Computed values

DD-RSH-CAM with spin-orbit coupling predicts that layered NbLiO2 has a theoretical difference between the lowest direct and fundamental band gaps (E_dir − Eg) in DD-RSH-CAM of 0.00 eV.

DD-RSH-CAM gives P2O3 [P2_1] a theoretical difference between the lowest direct and fundamental band gaps (E_dir − Eg) in DD-RSH-CAM of 0.01 eV.

DD-RSH-CAM with spin-orbit coupling gives Mg3Ba3Li2K4H18 [P-3m1] a theoretical difference between the lowest direct and fundamental band gaps (E_dir − Eg) in DD-RSH-CAM of 0.28 eV.

DD-RSH-CAM with spin-orbit coupling predicts that CdMg2Te3 [Cc] has a theoretical difference between the lowest direct and fundamental band gaps (E_dir − Eg) in DD-RSH-CAM of 0.00 eV.

DD-RSH-CAM with spin-orbit coupling gives InSb3O14P2 [C2/m] a theoretical difference between the lowest direct and fundamental band gaps (E_dir − Eg) in DD-RSH-CAM of 0.00 eV.

DD-RSH-CAM with spin-orbit coupling gives Nb3LuO6 [P6_322] a theoretical difference between the lowest direct and fundamental band gaps (E_dir − Eg) in DD-RSH-CAM of 0.00 eV.

DD-RSH-CAM with spin-orbit coupling gives AlBiO3 [Pcca] a theoretical difference between the lowest direct and fundamental band gaps (E_dir − Eg) in DD-RSH-CAM of 0.00 eV.

DD-RSH-CAM with spin-orbit coupling gives MgBi2O4 [P4_2/mbc] a theoretical difference between the lowest direct and fundamental band gaps (E_dir − Eg) in DD-RSH-CAM of 0.00 eV.

DD-RSH-CAM with spin-orbit coupling gives HgZrO3 [Pnma] a theoretical difference between the lowest direct and fundamental band gaps (E_dir − Eg) in DD-RSH-CAM of 0.00 eV.

DD-RSH-CAM with spin-orbit coupling predicts that Hf4Lu2BaS12 [Cmcm] has a theoretical difference between the lowest direct and fundamental band gaps (E_dir − Eg) in DD-RSH-CAM of 0.48 eV.

DD-RSH-CAM gives MgCN2 [I-42d] a theoretical difference between the lowest direct and fundamental band gaps (E_dir − Eg) in DD-RSH-CAM of 0.00 eV.

DD-RSH-CAM with spin-orbit coupling gives ordered Hf0.5Zr0.5O2 [P2_1] a theoretical difference between the lowest direct and fundamental band gaps (E_dir − Eg) in DD-RSH-CAM of 0.06 eV.

DD-RSH-CAM with spin-orbit coupling gives ordered Ge0.5Si0.5B3 [Imma] a theoretical difference between the lowest direct and fundamental band gaps (E_dir − Eg) in DD-RSH-CAM of 0.13 eV.

DD-RSH-CAM with spin-orbit coupling predicts that Na2HfGeO5 [Cmc21] has a theoretical difference between the lowest direct and fundamental band gaps (E_dir − Eg) in DD-RSH-CAM of 0.04 eV.

DD-RSH-CAM with spin-orbit coupling gives Cs4Li4Cu2Ga2Se5S3 [P2] a theoretical difference between the lowest direct and fundamental band gaps (E_dir − Eg) in DD-RSH-CAM of 0.00 eV.

DD-RSH-CAM with spin-orbit coupling gives Ga2ZnGeN4 [P-42m] a theoretical difference between the lowest direct and fundamental band gaps (E_dir − Eg) in DD-RSH-CAM of 0.00 eV.